amorphous Ga-Zn mixed oxide with a molar Ga-to-Zn ratio of 2:1, Ga atom (bonded to 4 O; 3.51 Å from the defect) at interstitial H (charge -1; as a hydroxyl; nearest metals Ga at 2.4 Å, Zn at 2.7 Å, Ga at 2.8 Å, Ga at 3.0 Å and Ga at 3.0 Å) by r²SCAN (remark: not checked against measurements; a learned potential made the glass; metals trap two of the electrons; without the cell's charged background, about 0.2 eV higher per unit of positive charge; with the core hole its sign may differ) => initial-state Ga 1s binding-energy shift (relative to its element's mean in the defect-free film) -0.25 eV, initial-state Ga 1s binding-energy shift (relative to the same atom without the defect) -0.11 eV
amorphous In-Ga oxide (In:Ga = 1:5), Ga atom (bonded to 5 O; to 4 O without the defect; 3.62 Å from the defect) at an O vacancy holding one H (charge +1; as H on metal; the missing O was bonded to 3 Ga; nearest metals Ga at 1.5 Å, Ga at 1.9 Å, Ga at 3.4 Å, Ga at 3.6 Å and Ga at 3.6 Å) by r²SCAN (remark: not checked against measurements; a learned potential made the glass; includes a lasting rearrangement of the glass; without the cell's charged background, about 0.2 eV higher per unit of positive charge; with the core hole its sign may differ) => initial-state Ga 1s binding-energy shift (relative to its element's mean in the defect-free film) -0.11 eV, initial-state Ga 1s binding-energy shift (relative to the same atom without the defect) -0.09 eV
amorphous Ga2O3, Ga atom (bonded to 5 O; to 4 O without the defect; 3.81 Å from the defect) at an O vacancy holding two H (charge 0; as two H on metals; the missing O was bonded to 3 Ga; nearest metals Ga at 1.7 Å, Ga at 2.1 Å, Ga at 2.9 Å, Ga at 3.2 Å and Ga at 3.5 Å) by r²SCAN (remark: not checked against measurements; a learned potential made the glass; with the core hole its sign may differ) => initial-state Ga 1s binding-energy shift (relative to its element's mean in the defect-free film) 0.32 eV, initial-state Ga 1s binding-energy shift (relative to the same atom without the defect) 0.25 eV
amorphous oxide with a metal composition of In:Ga:Zn = 2:3:1, Ga atom (bonded to 4 O; to 5 O without the defect; 3.02 Å from the defect) at interstitial H (charge +1; as a hydroxyl; nearest metals Ga at 2.4 Å, Ga at 2.6 Å, In at 2.7 Å, Ga at 2.8 Å and Ga at 3.0 Å) by r²SCAN (remark: not checked against measurements; a learned potential made the glass; without the cell's charged background, about 0.2 eV higher per unit of positive charge; with the core hole its sign may differ) => initial-state Ga 1s binding-energy shift (relative to its element's mean in the defect-free film) -0.10 eV, initial-state Ga 1s binding-energy shift (relative to the same atom without the defect) -0.13 eV
amorphous Ga-Zn mixed oxide with a molar Ga-to-Zn ratio of 5:1, Ga atom (bonded to 4 O; 3.01 Å from the defect) at an O vacancy holding two H (charge 0; as two H on metals; the missing O was bonded to 3 Ga; nearest metals Ga at 1.7 Å, Ga at 1.9 Å, Ga at 2.1 Å, Zn at 2.9 Å and Ga at 3.0 Å) by r²SCAN (remark: not checked against measurements; a learned potential made the glass; with the core hole its sign may differ) => initial-state Ga 1s binding-energy shift (relative to its element's mean in the defect-free film) 0.16 eV, initial-state Ga 1s binding-energy shift (relative to the same atom without the defect) 0.00 eV
amorphous Ga-Zn mixed oxide with a molar Ga-to-Zn ratio of 1:1, Ga atom (bonded to 4 O; 3.28 Å from the defect) at an O vacancy (charge 0; the missing O was bonded to 1 Ga and 2 Zn; nearest metals Ga at 1.5 Å, Zn at 1.8 Å, Zn at 2.1 Å, Ga at 2.8 Å and Ga at 3.3 Å) by r²SCAN (remark: not checked against measurements; a learned potential made the glass; with the core hole its sign may differ) => initial-state Ga 1s binding-energy shift (relative to its element's mean in the defect-free film) 0.05 eV, initial-state Ga 1s binding-energy shift (relative to the same atom without the defect) 0.03 eV
amorphous In-Ga oxide (In:Ga = 1:2), Ga atom (bonded to 5 O; 3.64 Å from the defect) at an O vacancy holding one H (charge +1; as H on metal; the missing O was bonded to 3 Ga; nearest metals Ga at 1.9 Å, Ga at 1.9 Å, Ga at 2.6 Å, In at 3.2 Å and Ga at 3.3 Å) by r²SCAN (remark: not checked against measurements; a learned potential made the glass; without the cell's charged background, about 0.2 eV higher per unit of positive charge; with the core hole its sign may differ) => initial-state Ga 1s binding-energy shift (relative to its element's mean in the defect-free film) 0.15 eV, initial-state Ga 1s binding-energy shift (relative to the same atom without the defect) -0.11 eV
amorphous oxide with a metal composition of In:Ga:Zn = 1:3:6, Ga atom (bonded to 4 O; 2.63 Å from the defect) at interstitial H (charge -1; as a hydroxyl; nearest metals Zn at 2.4 Å, Zn at 2.4 Å, Ga at 2.6 Å, In at 2.7 Å and Ga at 3.0 Å) by r²SCAN (remark: not checked against measurements; a learned potential made the glass; metals trap two of the electrons, and in HSE06 such forms are almost never as stable as charge +1; includes a lasting rearrangement of the glass; without the cell's charged background, about 0.2 eV higher per unit of positive charge; with the core hole its sign may differ) => initial-state Ga 1s binding-energy shift (relative to its element's mean in the defect-free film) -0.17 eV, initial-state Ga 1s binding-energy shift (relative to the same atom without the defect) -0.28 eV